DFT results

a free-standing (011) film of 8 cation layers cut from monoclinic (P21/c) Hf0.5Zr0.5O2, Hf and Zr in alternate planes, with 3 NH3 taken up on each face per 38 Å² cell; r²SCAN+rVV10 (remark: not checked against measurements; sensitive to the arrangement of H); mean cation Bader charge in cation layer 1 (counted from the face with the higher vacuum level): 2.64 e; mean cation Bader charge in cation layer 2 (counted from the face with the higher vacuum level): 2.65 e; mean cation Bader charge in cation layer 3 (counted from the face with the higher vacuum level): 2.66 e; mean cation Bader charge in cation layer 4 (counted from the face with the higher vacuum level): 2.66 e; mean cation Bader charge in cation layer 5 (counted from the face with the higher vacuum level): 2.66 e; mean cation Bader charge in cation layer 6 (counted from the face with the higher vacuum level): 2.66 e
Ge(100)-(2×1):H,OH (one of each per dimer, OH at the same end of every dimer in a row), band of the torsion of CH3 bonded to C (mixed with the skeletal bend at N bonded to two C and Hf; skeletal bend at Hf bonded to three N and O; one mode per cell) at the reacting site after the step O-H* + Hf(NEtMe)4 → O-Hf(NEtMe)3* + HNEtMe, lateral cell size 1.3 nm²; PBEsol (remark: the product may have lower forms); harmonic wavenumber: 302 cm-1
rutile SnO2 (P42/mnm), N on O's site next to Zn on Sn's site, charge +2, spin 1/2, about C1 symmetry, nucleus: O with 1 N at 1.36 Å and 2 Sn at 2.21 to 2.26 Å, 1.36 Å from the atom with the most spin; PBEsol on HSE06 geometries; isotropic ¹⁷O hyperfine coupling a: -2.25 MHz; axial ¹⁷O hyperfine coupling b (A∥ = a + 2b): -14.2 MHz; quadrupole coupling eQVzz/h of ¹⁷O: -11.3 MHz; net spin on the atom (in its Voronoi cell): 0.086 electrons
amorphous Ga-Zn oxide (Ga:Zn = 1:5), Ga atom (bonded to 4 O; 3.62 Å from the defect) at an O vacancy holding one H (charge +1; as H on metal; the missing O was bonded to 2 Ga and 1 Zn; nearest metals Ga at 1.9 Å, Ga at 2.0 Å, Zn at 2.6 Å, Zn at 3.0 Å and Zn at 3.4 Å); r2SCAN (remark: such values missed their lab check; a learned potential made the glass); quadrupole coupling C_Q of ⁷¹Ga: -15.8 MHz; field-gradient asymmetry η: 0.42
hydrogenated a-SiC containing 42 atom % H (Si$_{40}$C$_{44}$H$_{60}$ supercell), reaction Si-Si + CH3OH → Si-OCH3 + H-Si of one molecule with one Si-Si bond, at a single 2.39 Å bond chosen to give a low transition state, with the attacked Si bonded to 2 C and 2 Si and the departing Si bonded to 1 H, 2 C and 1 Si at 98°, 116° and 116° to the bond; transition-state theory on r²SCAN+rVV10 (remark: not checked against measurements; the glass is a bond-switching model; no tunnelling or back reaction); log10 of the prefactor in s⁻¹ (including the zero-point term, 900 °C): 12.8
substitutional N on an O site with added H near the amorphous SiO$_2$/amorphous InGaZnO$_4$ interface, a-InGaZnO$_4$ side of interface 1, d = 1.3 Å; HISS (remark: one site in one model; includes a wider rearrangement of the stack; the passivant doesn't stay bonded at the defect; an unsure charge correction; not checked against measurements); binding energy (positive if bound) relative to a free H atom (charge +3 before and after): 3.65 eV
Mo(110), with half a layer of O in threefold hollows (2×1), Co atom (in C12H10Co2O6; bonded to 6 C and Co) of reacted dicobalt hexacarbonyl tert-butylacetylene (rearranged), coverage 0.55 per nm²; PBEsol ΔSCF on r²SCAN+rVV10 geometries (remark: its lab check passed, but had no case like this; its calibration, in a metal, may not carry over; other products may be lower; less sure for a transition metal in a compound); core-level Co 2p3/2 binding energy (from the Fermi level, calibrated to one measured line): 780.53 eV
TiSi$_2$ (Fddd, #70), randomly placed Hf atoms on Ti sites, c = 6.2/100 per lattice site, or 19% relative to Ti sites only, static ions, directional average; r²SCAN + Kubo-Greenwood on PBEsol geometries (remark: over 15% unsure, as the sampled cells differ; the extrapolation to zero broadening is over 20% unsure; unreliable and perhaps mostly an artifact, as the method gives even the perfect crystal a sizable resistivity); residual resistivity: 3.5 μΩ cm; residual resistivity per defect concentration: 0.57 μΩ cm per % of sites
added Ti atom in a-Pd$_{80}$Si$_{20}$, starting positions at the largest voids, after relaxation, mean over sites; RPBE on r²SCAN geometries (remark: not checked against measurements; a learned potential made the glass; other atoms move most in some hops); solution energy at the easiest hop's saddle (against bulk Ti): -0.41 eV
O vacancy with added H near the amorphous ZrO$_2$/amorphous SiO$_2$ interface, a-ZrO$_2$ side of interface 1, d = 0.3 Å; HSE06 (remark: one site in one model; the passivant doesn't stay bonded at the defect; this method missed its lab check); isotropic Zr-91 hyperfine coupling of the atom with the most spin (charge state +2): 0.7 MHz
Br-doped 2H-WSe$_2$ (P63/mmc) with 1.56% of Se sites substituted (5.0×10²⁰ cm⁻³), layered crystal in bulk form, ordered neutral dopants, lattice vectors from the r2SCAN+rVV10-relaxed undoped crystal; r²SCAN+rVV10 (remark: not checked against measurements); mean linear lattice strain if the cell were freed: -0.054 %; lattice strain along c if the cell were freed: -0.051 %; lattice strain perpendicular to c if the cell were freed: -0.055 %; linear lattice strain per dopant density: -1.06 Å³; calculated change in the band gap from the dopants' lattice strain alone: -0.002 eV
CH$_2$N–H bond-breaking step CH$_2$NH* → CH$_2$N* + H* on Al-terminated D023-ZrAl$_3$(110); harmonic transition-state theory on r²SCAN+rVV10//rev-vdW-DF2 (remark: the same calculation in rev-vdW-DF2 missed its lab check on barriers); log10 of the forward rate constant in s⁻¹ (200 °C): 2.4; log10 of the forward rate constant in s⁻¹ (300 °C): 4.3; log10 of the forward rate constant in s⁻¹ (400 °C): 5.7; log10 of the backward rate constant in s⁻¹ (300 °C, per site at unit coverages): -1.2; log10 of the reaction probability per collision from the gas (300 °C): 0.0
monoclinic HfO$_2$, calcium-vacancy pair ($\mathrm{Ca_{Hf}}$–$\mathrm{V_{O}}$), O sublattice position coordinated by 3 Hf atoms, mean separation 2.08 Å, total spin magnetization 0 μB (charge state +2), 1 μB (charge state +1), metastable state of the +1 defect; HISS (remark: one charge is never the lowest (negative U); this method missed its lab check); transition level above valence band (+2/+1): 4.52 eV; transition level below conduction band (+2/+1): 2.05 eV
bare Ru(0001), ordered monolayer of the carboxylic acid C7H5F9O2 (R-COOH → RCOO* + ½ H2, R = 1H,1H,2H,2H-perfluorohexyl), 2.27 molecules per nm², 1 per cell; r²SCAN+rVV10 on rev-vdW-DF2 geometries (remark: this kind of calculation missed its lab check; such changes were mostly too negative); change in work function on coating: -0.75 eV
interstitial hydrogen close to the interface between HfO$_2$ and GaN(0001), Ga-face (0001) GaN/amorphous HfO$_2$ interface 1, 1.0 Å on the a-HfO$_2$ side, bonded to 1 O in charge state +1, to 2 Hf in charge state -1; HISS (remark: one site in one model; not converged with the cell's size; the same calculation in HSE06 missed its lab check); transition level above valence band of GaN (+1/-1): 3.00 eV
W at the Cu(111)/C-terminated 3C-SiC($\bar{1}$$\bar{1}$$\bar{1}$) coincidence interface, solute on the most compressed Cu site, one per 0.72 nm², 13:9 cell match, 13.9° rotation, SiC strain -1.4% and -1.4%; r2SCAN (remark: not checked against measurements; an idealized interface, with no sites tried inside the SiC); segregation energy from a substitutional site in bulk Cu (negative if bound): -0.41 eV
reaction IrF$_6$* + B* → IrF$_5$* + BF* on the Ir(100) surface; rev-vdW-DF2 (remark: this method puts whole depositions too far uphill); reaction energy (each species adsorbed separately): -2.65 eV
an As vacancy with added H near the interface of Al2O3 on As-terminated In0.5Ga0.5As(001), 1.1 Å into the In0.5Ga0.5As from interface 1, the upper As-terminated (001) face of In0.5Ga0.5As against Al2O3; HISS (remark: one site in one model; one charge is only metastable; the passivant doesn't stay bonded at the defect; its depth differs with its charge; the same calculation in HSE06 missed its lab check); transition level above valence band of In0.5Ga0.5As (+4/+2): -0.56 eV
amorphous multicomponent oxide with In, Ga and Zn cations in a mole ratio of 2:1:3, 18 non-hydroxyl O atoms (those within 4 Å of the defect) at an O vacancy holding two H (charge +2; as one H on metal and a hydroxyl; the missing O was bonded to 3 In and 1 Zn; nearest metals In at 2.0 Å, Zn at 2.3 Å, In at 2.4 Å, In at 2.8 Å and Zn at 2.8 Å); r2SCAN (remark: not checked against measurements; a learned potential made the glass; without the cell's charged background, about 0.2 eV higher per unit of positive charge); mean initial-state O 1s binding-energy shift (relative to the same atoms without the defect): 0.23 eV
polar orthorhombic (Pca21) Hf0.5Zr0.5O2 with Gd on 12.5% of the cation sites, Si on 6.25% of the cation sites and compensating vacancies on 3.12% of the O sites, stress-free, one quasi-random Hf13Zr13Gd4Si2O62 cell, single domain, axis 1 the long one and 3 along the polarization as counted from fluorite; PBEsol (remark: not checked against measurements; a more distorted form of the stress-free polar phase is lower); piezoelectric constant d33: -2.5 pm/V; piezoelectric constant d31: -1.6 pm/V; piezoelectric constant d32: -1.6 pm/V; piezoelectric constant d15: 0.3 pm/V; piezoelectric constant d24: 10.6 pm/V; piezoelectric constant d33,f of a clamped film (along c): -3.53 pm/V
α-cristobalite SiO$_2$(101) surface with 4.9 single silanol groups per nm², band of the O-H stretch of weakly hydrogen-bonded OH bonded to Si (2 modes per cell) at the reacting site after the step O-SiMe3* + ZrCl4 → O-ZrCl3* + SiMe3Cl (earlier: SiMe3(NMe2) binds at O-H and loses NMe2 as HNMe2), lateral cell size 1.6 nm²; r²SCAN+rVV10 (remark: such values missed their lab check in r2SCAN+rVV10; the product may have lower forms); harmonic wavenumber (intensity-weighted mean): 3783 cm-1; harmonic wavenumber with D in place of H: 2756 cm-1
initially unpassivated rhodium (100) surface with hydrogen adsorbed to an areal density of 27.9 atoms/nm², reaction H(g) → H(surface), lateral cell area of 1.15 nm²; r²SCAN+rVV10 (remark: this method missed its lab check; its electronic state is in doubt; r2SCAN+rVV10's magnetism here may be an artefact); mean reaction energy (from zero up to this coverage): -2.81 eV
InGaZnO$_4$ (P2/m, #10), silicon-vacancy pair ($\mathrm{Si_{Ga}}$–$\mathrm{V_{In}}$), cation-ordered structure, In site coordinated by 6 O, average distance 2.19 Å, total magnetic moment 1 μB for q = -1 and 0 μB for q = -2; HISS + one-dimensional multiphonon theory with HSE06 coupling (remark: such values missed their lab check badly, and real capture can be far faster); direct multiphonon capture cross-section at 300 K (electron capture at charge -1): 1e-18 cm²
reaction TiCpCl* → TiCl* + (Cp)* on Si/Ti-terminated Ti5Si3(0001); harmonic transition-state theory on RPBE//rev-vdW-DF2 (remark: the program warned about an electronic state; the saddle has no imaginary mode on a rigid slab); log10 of the forward rate constant in s⁻¹ (200 °C): 4.1; log10 of the forward rate constant in s⁻¹ (300 °C): 5.7; log10 of the forward rate constant in s⁻¹ (400 °C): 6.8; log10 of the backward rate constant in s⁻¹ (300 °C, per site at unit coverages): 7.3